Computed values

At the PBE0-D3(BJ) level, gaseous [InH2(NMe2)]2 shows an In-L bond length (L bound through H) of 1.723 Å, an In-L bond length (L bound through N) of 2.230 Å, a central In atomic charge from intrinsic atomic orbitals of 0.64 e, a q(In) of the central atom from Bader analysis of 1.28 e and a separation of the two central atoms of 3.261 Å.

According to r2SCAN+rVV10//rev-vdW-DF2, CH2NCH2* → CH2N* + CH2* on Si-terminated tetragonal WSi2(112) (remark: not checked against measurements; the surface itself rearranges) has a reaction energy for separately adsorbed reactants and products of -0.12 eV.

At the optB88-vdW on rev-vdW-DF2 geometries level, an ordered monolayer of the phosphonic acid C18H39O3P (R-PO(OH)2 → RPO3* + H2, R = octadecyl) on bare W(110) (4.04 molecules per nm², 2 per cell) (remark: not checked against measurements; noisy by about 0.05 eV) shows a bare-surface work function Φ_0 of 5.08 eV.

According to r2SCAN+rVV10, perovskite SrTiO3 with 4 Ba for Sr in 8 formula units (one quasi-random cell, (001) film clamped to the lattice of SrMoO3, space group Cc) (remark: not checked against measurements; for one orientation of the dopants) has a mean distance between strontium and its coordinating neighbours of 2.766 Å, a d_min of Sr bonds of 2.669 Å, an ECN of Sr of 11.8, a maximum displacement of strontium atoms from their ideal sites of 0.11 Å, a mean distance between barium and its coordinating neighbours of 2.816 Å and a d_min of Ba bonds of 2.747 Å.

At the DFT (r2SCAN) level, a free-standing 0.99 nm thick (110) film of copper dialuminide (I4/mcm, No. 140) (9 atomic layers, both faces Al-terminated and cut 1.35 Å above the next Al layer, with 4.9 N atoms/nm² adsorbed in an ordered layer on the top face, 300 K, current along [001], by projection on atomic spheres) shows a fraction of the ballistic conductance carried by layer 6 from the top (Al) of 4.8 %, a fraction of the ballistic conductance carried by layer 7 from the top (Cu) of 25.2 %, a fraction of the ballistic conductance carried by layer 8 from the top (Al) of 5.7 % and a fraction of the ballistic conductance carried by layer 9 from the top (Al) of 10.5 %.

At the RPBE//rev-vdW-DF2 level, N2H4 on O-precovered Ru(0001) (11.8 O/nm²) (1.02 nm² cell) (remark: the same calculation in rev-vdW-DF2 missed its lab check on clean surfaces) shows an adsorbate binding energy (negative = attractive) of -0.59 eV and a shift in adsorption energy vs. the clean surface (positive if weaker) of 0.19 eV.

According to HSE06 on r2SCAN+rVV10 geometries, wurtzite GaN with B on 8.33% of the cation sites ((0001) film at -3% biaxial strain, one quasi-random Ga44B4N48 cell, uniform polarization reversal through the layered hexagonal structure) has a calculated energy gap (at the transition state) of 3.03 eV.

At the scalar-relativistic Hartree-Fock level, an isolated neutral Mn–Ge atom pair (lowest electronic state found, classical scattering by the repulsive part of the potential, by centre-of-mass energy) (remark: not checked against measurements) shows a transport cross-section σ_tr at E = 100 eV of 3.80 Å², a transport cross-section σ_tr at E = 300 eV of 2.29 Å², a transport cross-section σ_tr at E = 1000 eV of 1.15 Å² and a transport cross-section σ_tr at E = 3000 eV of 0.587 Å².

According to r2SCAN + Boltzmann transport with electron-phonon scattering, CuNiSb2 (P-3m1, No. 164) (remark: this method missed its lab check) has an a-axis phonon-limited resistivity at 295 K of 7.91 μΩ·cm, a phonon-limited electrical resistivity along c at 295 K of 13.6 μΩ·cm, a resistivity due to phonon scattering at T = 295 K (1/σ_avg, with σ averaged over directions) of 9.20 μΩ·cm and a phonon-limited electron mean free path at 295 K, calculated as ρλ divided by the phonon-limited resistivity of 12.5 nm.

According to PBE0-D4//rev-vdW-DF2, solid Sn(C6H12NS2)2(C4H9)2 (C6H12NS2 has SMILES CCCCN(C)C(=S)[S-], C4H9 has SMILES [CH2-]CCC) (molecular crystal, space group C2/c, 2 formula units per primitive cell) (remark: the same calculation in rev-vdW-DF2 missed its lab check on differences between like compounds; melting and decomposition are ignored; this method overstates metal-organics' vapor pressures, on average over tenfold) has a log₁₀(P_sat/Pa) at 25 °C of -8.0, a log₁₀(P_sat/Pa) at 225 °C of 3.5, a log₁₀(P_sat/Pa) at 275 °C of 5.1, a log₁₀(P_sat/Pa) at 325 °C of 6.3 and a subl. temp. (VP = 1 mmHg) of 460 K.

At the r2SCAN+rVV10 level, the reaction N-H* + Ru(EtCp)2 → N-Ru(EtCp)* + EtCpH (Ru(EtCp)2 = bis(ethylcyclopentadienyl)ruthenium) at a full inhibitor layer of CF3COOH (bound by CF3COOH + NH2* → C2O2F3* + NH3; 3.4 per nm²), less one molecule per cell, on amorphous Si3N4 with 4.3 NH2 and 4.3 NH per 100 Å² of surface (1.16 nm² cell) (remark: one patch of a glass that a learned potential made; the slab has a lower form) shows a Bader partial charge on the reacting N atom in the transition-state structure of -1.59 e, a Bader partial charge on the reacting H atom in the transition-state structure of 0.32 e, a Bader partial charge on the reacting Ru atom in the transition-state structure of 0.77 e and a Bader partial charge on the reacting C atom in the transition-state structure of -0.14 e.

At the r2SCAN+rVV10 on rev-vdW-DF2 geometries level, an ordered monolayer of the carboxylic acid C13H26O2 (R-COOH → RCOO* + ½ H2, R = dodecyl) on pristine Ta(110) (4.35 molecules per nm², 1 per cell) (remark: not checked against measurements; a carboxylate has bent over, and binds through its carbon too) shows a SAM formation energy per molecule vs the unfunctionalized surface and gas-phase precursor (negative if exothermic) of -4.57 eV.

At the hybrid DFT (HSE06) level, P42/nmc-phase Hf0.75Zr0.25O2 whose cation sites are 3.12% Ba and whose O sites are 1.56% vacant, the vacancies compensating the dopant (stress-free, one quasi-random Hf23Zr8BaO63 cell) (remark: not checked against measurements; the tetragonal cell is distorted, and is tetragonal only on average) shows a shortest pseudocubic lattice parameter of 5.101 Å, a median of the three pseudocubic lattice parameters of 5.122 Å and a longest pseudocubic lattice constant of 5.143 Å.

At the vdW-DF2 level, SiMe3(NMe2) adsorbed on TiN(111), with a full layer of O in the places of the next N (coverage 1.08 per nm², intact) (remark: not checked against measurements; an idealized termination; a bond of the surface opens) shows an electronic adsorption energy ΔE_ads, exothermic negative of -1.68 eV.

At the CCSD(T)//ωB97X-D3(BJ) level, the gas-phase ion-pair formation e⁻ + PEt3 → PEt2⁻ + C2H5⁺ + e⁻ (remark: not checked against measurements) shows a thermodynamic threshold energy at 0 K of 10.30 eV.

At the DD-PBE0 on HSE06 geometries level, a vacancy of Al next to interstitial H in alpha-Al2O3 (R-3c) (charge 0, spin 1, about C1 symmetry, nucleus: O with 4 Al at 1.87 to 2.01 Å, 2.5 Å from the atom with the most spin) (remark: the ground state is unsure) shows a ¹⁷O A_iso of -8.72 MHz, an anisotropic part b of the ¹⁷O hyperfine interaction (A∥ = a_iso + 2b) of -7.96 MHz and a Voronoi atomic spin population ρ of 0.087 electrons.

According to PBEsol ΔSCF on HSE06 geometries, an O atom (bonded to 2 Si at 1.63 Å with an angle of 128°; 3.2 Å from the defect's centre; 2.1 Å into the amorphous SiO2 from the interface) at an O dangling bond (backed by one Si) with Cl in place of the O (charge 0; 4.0 Å into the amorphous SiO2 from the interface) in a stack of SiO2 on (001)-oriented Si (remark: atoms' shifts narrowly missed their lab check; one small model of the interface) has an O 1s core-level shift relative to the same atom in the defect-free structure of -0.29 eV, an initial-state term of ΔE_B(O 1s) relative to the same atom in the defect-free model of -0.34 eV and a contribution of final-state screening to the oxygen 1s XPS shift compared with the same atom without the defect of 0.05 eV.

According to DFT (r2SCAN), silicon (Fd-3m, No. 227) (under a constant hydrostatic pressure of 4 GPa, in tension along [100], other stresses relaxed, stress and strain counted from the hydrostatic state) has a true tensile stress at 30% strain of 29.9 GPa.

At the PBE0-D3(BJ)/SMD//B3LYP-D4 with 12 explicit outer waters level, the complex formation equilibrium NH3 + [Ru(H2O)6]²⁺ ⇌ [Ru(NH3)(H2O)5]²⁺ + H2O in aqueous medium (remark: the same calculation in ωB97M-V/SMD missed its lab check; the method's mean absolute error on like measurements is 2.2 log units; a structure keeps a stray imaginary mode) shows a log10 of the complex formation constant at 25 °C of 10.3.

According to PBE0-D3(BJ)//ωB97X-D3(BJ), gaseous TaF5(PMe3) (name: pentafluoro(trimethylphosphine)tantalum) (remark: not checked against measurements) has a vertical IP of 10.08 eV, an adiabatic ionization energy (AIE) with the cation as a loose complex of fragments of 8.56 eV, an EA_adiab of 0.54 eV and a vertical photodetachment energy of the anion of 1.32 eV.

According to DFT-PBEsol, polar orthorhombic (Pca21) ZrO2 with V on 12.5% of the cation sites and N on 6.25% of the anion sites (stress-free, one quasi-random Zr28V4O60N4 cell, single domain, axis 1 the long one and 3 along the polarization as counted from fluorite) (remark: not checked against measurements; a more distorted form of the stress-free polar phase is lower) has a stiffness coefficient C44 of 66 GPa, a stiffness coefficient C55 of 39 GPa and a stiffness coefficient C66 of 78 GPa.

At the ωB97X-D3(BJ) level, gaseous NbCl4(NCO)⁺ (doublet, cation of: tetrachloro(isocyanato)niobium) shows a maximum Hirshfeld atomic spin population for Cl of 0.50 and a Hirshfeld spin population on the isocyanato ligand of 0.00.

At the r2SCAN+rVV10 level, Mo2 cluster adsorbed on clean AlN(10-10) (lowest form found, unreacted with the surface) (remark: this method missed its lab check) shows a binding energy per atom relative to isolated adatoms (positive = bound) of 1.14 eV, an E_(N−1) + E_1 − E_N (adsorbed clusters and isolated adatom) of 2.28 eV, an excess energy per atom relative to the bulk metal of 2.66 eV and a cohesive energy per atom of the adsorbed cluster, including its bonding to the surface, vs. free atoms (positive = bound) of 3.32 eV.

According to DFT (r2SCAN), an O atom (bonded to 3 In and 1 Zn; 2.62 Å from the defect) at an O vacancy holding one H (charge -1; as H on metal; the missing O was bonded to 3 In and 1 Zn; nearest metals In at 1.7 Å, Zn at 2.1 Å, In at 2.5 Å, In at 2.6 Å and In at 3.4 Å) in a-In–Ga–Zn–O with cation ratio In:Ga:Zn = 5:1:3 (remark: such values missed their lab check; a learned potential made the glass; it may ionize in a larger cell; metals trap two of the electrons, and in HSE06 such forms are almost never as stable as charge +1) has a ¹⁷O QCC (C_Q) of 1.99 MHz and an electric-field-gradient (EFG) asymmetry η of 0.35.